Computed values

vacancy-ordered double perovskite Rb2ZrCl6 (space group Fm-3m), (111) surface, 17.5 Å film by DFT-HSE06 => mean distance to the nearest neighbour 2.711 Å, distance between the film's outermost nuclei 14.81 Å, shortest distance between two atoms 2.450 Å
ZrTiO4 (space group P-421m), (100) surface, 7.1 Å film by DFT-PBEsol => mean distance to the nearest neighbour 1.912 Å, distance between the film's outermost nuclei 6.726 Å, shortest distance between two atoms 1.815 Å
ReB2-type RuB2 (space group P63/mmc), (11-20) surface, 8.7 Å film by DFT-r2SCAN => mean distance to the nearest neighbour 1.907 Å, distance between the film's outermost nuclei 7.135 Å, shortest distance between two atoms 1.712 Å
tetragonal HfTiCu(101) (space group P4/mmm, No. 123), 11.7 Å thick layer by DFT-r2SCAN => mean distance to the nearest neighbour 2.715 Å, distance between the film's outermost nuclei 10.54 Å, shortest distance between two atoms 2.625 Å
Pb3Sn2Se4Te (space group R3m), (11-20) surface, 8.6 Å film by DFT-HSE06 => mean distance to the nearest neighbour 2.830 Å, distance between the film's outermost nuclei 6.981 Å, shortest distance between two atoms 2.728 Å
MoAl, thin (100)-oriented layer, around 8 angstroms thick, outermost aluminum swapped out for titanium by DFT-PBEsol => mean distance to the nearest neighbour 2.600 Å, height between the outermost atoms 6.445 Å, distance from a replaced site to the nearest atom of the rest of the film 2.510 Å
BaCuSe2, thin (001)-oriented layer, ~9 Å thick, indexed on the ordered crystal's axes, outermost Se replaced by Te by DFT-PBEsol => mean distance to the nearest neighbour 2.747 Å, height between the outermost atoms 7.272 Å, distance from a replaced site to the nearest atom of the rest of the film 2.551 Å
tetragonal Sr2Ti2As2OF2(100) (space group I4/mmm, No. 139), 8.0 Å thick layer by DFT-r2SCAN => mean distance to the nearest neighbour 2.289 Å, distance between the film's outermost nuclei 6.326 Å, shortest distance between two atoms 1.924 Å
orthorhombic Ru3B(110) (space group Cmcm, No. 63), 13.3 Å thick layer by DFT-r2SCAN => mean distance to the nearest neighbour 2.116 Å, distance between the film's outermost nuclei 12.35 Å, shortest distance between two atoms 2.022 Å
Ba3In2Ge4 (space group C2/m), (001) surface, 17.4 Å film by DFT-r2SCAN => mean distance to the nearest neighbour 2.891 Å, distance between the film's outermost nuclei 15.65 Å, shortest distance between two atoms 2.621 Å
tetragonal FePt4Ni3(100) (space group I4/mmm, No. 139), 7.6 Å thick layer by DFT-r2SCAN => mean distance to the nearest neighbour 2.575 Å, distance between the film's outermost nuclei 5.729 Å, shortest distance between two atoms 2.550 Å
rhombohedral FrLuS2(11-20) (space group R-3m, No. 166), 7.9 Å thick layer by DFT-HSE06 => mean distance to the nearest neighbour 2.831 Å, distance between the film's outermost nuclei 7.277 Å, shortest distance between two atoms 2.531 Å